DFT results

DFT-PBEsol run on WGeSi (I4mm, #107) finished: atomic volume = 14.2 Å3/atom
DFT (LDA) run on TiZr6N7 (R-3m, #166), +1.5% biaxial strain parallel to (0001), zero out-of-plane strain finished: average nearest-neighbour interatomic distance = 2.258 angstrom, shortest N nearest-neighbour distance = 2.192 angstrom, distance from N to its farthest first-shell neighbor = 2.285 angstrom